formula  method  200 °C forward rate constant, log10(k/s⁻¹)  300 °C forward rate constant, log10(k/s⁻¹)  400 °C forward rate constant, log10(k/s⁻¹)  common logarithm of the rate constant of the back reaction in s⁻¹ per site, at 300 °C and unit coverages
CCHCHCC(CHC)CHO* → CCHCCHO* + CCHCHC* on Ru(10-15)  harmonic transition-state theory on RPBE//rev-vdW-DF2  7.9  8.8  9.5  1.4